Computed values

Sc₃In₃Ga₂BAl₃N₁₂ (P3); LDA; E_mix (ref. Sc₃Ga₅BAl₃N₁₂ and Sc₃In₅BAl₃N₁₂, both P31m) 8.028 meV atom⁻¹